Calculated properties

Formula & Space group & Case & Method & Remark & Result \\
\hline
amorphous Ga-Zn oxide (Ga:Zn = 1:1) & - & Zn atom (bonded to 4 O; to 5 O without the defect; 3.01 Å from the defect) at an O vacancy holding two H (charge 0; as two H on metals; the missing O was bonded to 2 Ga and 1 Zn; nearest metals Ga at 1.8 Å, Zn at 2.0 Å, Zn at 3.0 Å, Zn at 3.1 Å and Ga at 3.2 Å) & LAK on r²SCAN geometries & such values missed their lab check; a learned potential made the glass; includes a lasting rearrangement of the glass & quadrupole coupling C_Q of ⁶⁷Zn 36.6 MHz \\
AlN (P63mc) with In on 2.78% of the Al sites (1.3×10²¹ cm⁻³) & - & periodic array of neutral dopants, at the undoped r2SCAN lattice, no spin-orbit coupling & TASK on r²SCAN geometries & not checked against measurements & shift on doping of the lowest level into which the conduction band edge splits -0.325 eV; spectral weight of the lowest level into which the conduction band edge splits 87 %; shift on doping of the second-lowest level into which the conduction band edge splits 0.928 eV; spectral weight of the second-lowest level into which the conduction band edge splits 12 % \\
wurtzite AlN & P63mc & C on N's site next to Ca on Al's site, charge -1, spin 1/2, about C3v symmetry, nucleus: Ca with 3 N at 2.19 to 2.20 Å and 1 C at 2.25 Å, part of the defect, 2.25 Å from the atom with the most spin & PBEsol on HSE06 geometries & the isotropic part lacks core polarization & isotropic ⁴³Ca hyperfine coupling a -49.7 MHz; axial ⁴³Ca hyperfine coupling b (A∥ = a + 2b) -8.25 MHz \\
gaseous SiMe(OSiH3) & - & name: methyl(siloxo)silicon & binary-encounter-Bethe (BEB) theory on Hartree-Fock orbitals with an ωB97M-V threshold & this method missed its lab check & peak total electron-impact ionization cross section 11.5 Å² \\
gas-phase activation of H₂O by Rh(Me-amd)(CO)₂ to give the oxidative addition product RhH(Me-amd)(OH)(CO)₂ & - & Me-amd: N,N'-dimethylacetamidinate & ωB97X-D3(BJ) & - & Hirshfeld charge on the Rh in the first reactant 0.22 e; O-H distance (reacting bond in the second reactant) 0.96 Å; O-H Mayer bond order (reacting bond in the second reactant) 1.00; Hirshfeld charge on the O in the second reactant -0.33 e \\
near-interface V_Ga-3H complex at Al₂SiO₅ on GaN(0001) & - & distance from interface 1 3.5 Å, within GaN, (0001) Ga-face in contact with Al₂SiO₅ & HSE06 hybrid DFT & one site in one model; its depth differs with its charge & net spin moment (charge state +2) 0.00 μB \\
a-InGaZnO (In:Ga:Zn = 4:1:1) & - & In atom (bonded to 6 O; to 5 O without the defect; 2.50 Å from the defect) at interstitial H (charge +1; as a hydroxyl; nearest metals In at 2.5 Å, In at 2.6 Å, In at 2.6 Å, In at 2.7 Å and Ga at 2.8 Å) & HSE06 on r²SCAN geometries & such values missed their lab check, which had only other elements; a learned potential made the glass & quadrupole coupling C_Q of ¹¹⁵In -332 MHz \\
amorphous In-Ga-Zn oxide (In:Ga:Zn = 5:1:3) & - & O atom (bonded to 4 Zn; 3.93 Å from the defect) at an O vacancy with one H 3.0 Å away (charge -1; as H on metal; the missing O was bonded to 1 Ga and 2 Zn; the metals nearest to the vacant site are Ga at 1.6 Å, Zn at 1.7 Å, Zn at 2.0 Å, Zn at 3.0 Å and Zn at 3.2 Å) & r2SCAN meta-GGA & such values missed their lab check; a learned potential made the glass; it may ionize in a larger cell; metals trap two of the electrons, and in HSE06 such forms are almost never as stable as charge +1 & quadrupole coupling C_Q of ¹⁷O 3.16 MHz; field-gradient asymmetry η 0.82 \\
the reaction Rh(acac)3* → Rh(acac)2* + acac* on Rh(111) precovered with 3.2 C2H5 per nm² & - & 1.57 nm² cell, acac: acetylacetonate & harmonic transition-state theory on r²SCAN+rVV10//rev-vdW-DF2 & the same calculation in rev-vdW-DF2 missed its lab check on clean surfaces' barriers; the energy of spin polarization is rev-vdW-DF2's; DFT didn't follow the whole path; the slab's lower magnetic state isn't used; may be too fast, as any rise to the separated fragments isn't counted & log10 of the forward rate constant in s⁻¹ (200 °C) -3.4; log10 of the forward rate constant in s⁻¹ (300 °C) -0.4; log10 of the forward rate constant in s⁻¹ (400 °C) 1.7 \\
N3≡Si• dangling bond near the Si₃N₄/Al₀.₂₅Ga₀.₇₅N polar-face interfaces & - & 1.0 Å into the amorphous Si3N4 from interface 2, the N face, (000-1), of Al0.25Ga0.75N against Si3N4, total charge 0, reaction: Si-H + HCl → Si-Cl + H2 & r²SCAN+rVV10 + transition-state theory with a kT/h prefactor & one path at one site in one model; not checked against measurements & log10 of the zero-point-corrected forward rate per second (at 125 °C) 5.8; log10 of the zero-point-corrected forward rate per second (at 400 °C) 8.9; log10 of the zero-point-corrected reverse rate per second (at 125 °C) 4.8; log10 of the zero-point-corrected reverse rate per second (at 400 °C) 8.4 \\
Sc-doped polar orthorhombic ZrO₂ (Pca2₁) with Sc on 12.5% of cation sites and charge-compensating vacancies on 3.12% of O sites & - & biaxially strained (0%) (001) film, single Zr₂₈Sc₄O₆₂ SQS, coherent polarization reversal, O-crossing path through Pbcm (cation planes traversed) & DFT (PBEsol) & not checked against measurements & switching barrier 167.0 meV per formula unit; energy of the reversed state relative to the start, with the dopants left in place 12.6 meV per formula unit; spontaneous polarization (half the charge switched along c) 73.8 μC/cm² \\
(001)Si/Al₂O₃ structure & - & Si atom (bonded to 1 O at 1.81 Å and 2 Si at 2.33 Å; 0.0 Å from the defect's centre; 0.6 Å into the Si from the interface) at a Si dangling bond (backed by two Si and one O) (charge -1; 0.6 Å into the Si from the interface) in a stack & PBEsol ΔSCF on HSE06 geometries & atoms' shifts narrowly missed their lab check; one small model of the interface; the frozen core made Si's shifts 12% too large in test molecules & core-level Si 2p binding-energy shift (relative to the mean line inside the Si without the defect) -0.08 eV; initial-state part of the Si 2p shift (relative to the mean line inside the Si without the defect) -0.34 eV; final-state (screening) part of the Si 2p shift (relative to the mean line inside the Si without the defect) 0.26 eV \\
amorphous In-Ga oxide (In:Ga = 1:2) & - & O atom (bonded to 1 In and 2 Ga; 2.70 Å from the defect) at an O vacancy holding one H (charge +1; as H on metal; the missing O was bonded to 3 Ga; nearest metals Ga at 1.9 Å, Ga at 1.9 Å, Ga at 2.6 Å, In at 3.2 Å and Ga at 3.3 Å) & r2SCAN meta-GGA & such values missed their lab check; a learned potential made the glass & quadrupole coupling C_Q of ¹⁷O 4.65 MHz; field-gradient asymmetry η 0.46 \\
4H-SiC & P63mc & Al on Si's site next to F on C's site, 4H polytype, charge +1, spin 1/2, on the hexagonal site of Si and the quasi-cubic site of C, about Cs symmetry, nucleus: Si with 4 C at 1.88 to 1.92 Å, 2.91 Å from the atom with the most spin, mean of 2 alike & r²SCAN on HSE06 geometries & this charge is never the stable one; the isotropic part lacks core polarization & isotropic ²⁹Si hyperfine coupling a -19.9 MHz; axial ²⁹Si hyperfine coupling b (A∥ = a + 2b) -0.90 MHz \\
antipolar Pbca-ZrO₂ with 6.25% of the host cations replaced by strontium and 3.12% of the oxygen sites left vacant to compensate & - & epitaxially strained to the (001) plane of the polar phase at 0% biaxial strain, in its own lowest-energy orientation, single Zr₃₀Sr₂O₆₂ SQS & r2SCAN meta-GGA & not checked against measurements & energy relative to the polar Pca21 film -20.8 meV per formula unit \\
α-cristobalite SiO₂(101) surface with 4.9 single silanol groups/nm² & - & reaction O-Al(OiPr)2* + H2O → O-Al(OH)(OiPr)* + iPrOH (co-reactant's ligand exchange; following O-H* + Al(OiPr)3 → O-Al(OiPr)2* + iPrOH; the grafted Al is bonded to one O and one OH of the surface), calculated in a cell of 1.63 square nanometers & r²SCAN+rVV10 & this method missed its lab check on barriers & activation barrier (from the adsorbed state) 0.31 eV; transition-state energy (relative to the separated reactants) -0.78 eV; reverse barrier (from the adsorbed products) 0.13 eV \\
a-InGaZnO (In:Ga:Zn = 2:3:1) & - & O atom (bonded to 2 In, 1 Ga and 1 Zn at 1.96 to 2.24 Å), defect-free, melt-quenched sample 4 & HSE06 on r²SCAN geometries & such values missed their lab check; a learned potential made the glass & quadrupole coupling C_Q of ¹⁷O 3.26 MHz \\
α-aluminium oxide & - & Ge on the Al site neighboring an O vacancy defect, net spin moment: 1 μB for charge +2, 0 μB for charge +1 & HSE06 hybrid DFT & one charge is never the lowest (negative U) & mass-weighted displacement ΔQ between the charge states (+2/+1) 3.88 amu^½ Å; largest displacement of an atom between the charge states (+2/+1) 0.43 Å \\
β-Si₃N₄(0001) covered with NH₂ (6.0 nm⁻²) and NH (6.0 nm⁻²) & - & band of the bend of NH bonded to two Si (the higher in wavenumber of 2 such; one mode per cell) at the reacting site before the step N-H* + Ru(EtCp)(dmpd) → N-Ru(EtCp)* + Hdmpd (dmpd = 2,4-dimethylpentadienyl), cell covering 1.5 square nanometres & r²SCAN+rVV10 & such values missed their lab check in r2SCAN+rVV10 & harmonic wavenumber 1213 cm-1; harmonic wavenumber with D in place of H 1017 cm-1 \\
monoclinic hafnium dioxide & - & Ag on the Hf site, charge 0, spin 1/2, about C1 symmetry, nucleus: O with 3 Hf at 2.07 to 2.15 Å, 2.68 Å from the atom with the most spin & HSE06 hybrid DFT & - & net p spin on the atom (in its PAW sphere) 0.021 electrons \\
Ta(110) + 19.6 O/nm² (adsorbed on the bare surface) & - & removal of one surface atom as TaO2(g), simulation cell with a 0.92 nm² cross-section parallel to the surface & RPBE//r²SCAN+rVV10 & not checked against measurements; a rebuilt layer, which a real surface needn't reach; an upper bound & removal energy (at the easiest site found, with any ligands taken from the surface) 7.37 eV \\
one antimony atom incorporated substitutionally on the tantalum sublattice 0.9 Å beneath the epsilon-TaN(101̄1) surface terminated by nitrogen & - & antimony relaxes away from the ideal site & RPBE on rescaled rev-vdW-DF2 geometries & the same calculation in rev-vdW-DF2 missed its lab check on pure metals; metastable, as a structure with a displaced host atom lies lower & substitution energy (Sb taken from gaseous SbH3 minus 3/2 H2, Ta returned to solid Ta) 1.21 eV; segregation energy (from the like site 3.3 Å deep, negative if this site is favored) -2.52 eV \\
IrSi & Pnma & free-standing 1.94 nm thick (100) film, 21 atomic layers, both faces Si-terminated and cut 1.00 Å above the next Ir layer, 300 K, current along [010] & r2SCAN meta-GGA & not checked against measurements & ballistic conductance per width 15.3 G₀/nm; ballistic conductance per cross-sectional area 0.612 ×10¹⁵ S/m²; ratio to the bulk's ballistic conductance per area 0.898; ratio to the bulk's conductivity (at the same constant relaxation time) 0.755 \\
single Al adatom at a close-packed step of fcc Co(100) & - & - & r²SCAN+rVV10 & this method missed its lab check on barriers & hopping barrier along the step's foot 0.349 eV; barrier for descending the step by a hop, from its upper edge 0.649 eV; barrier for descending the step by exchange, from its upper edge 0.658 eV \\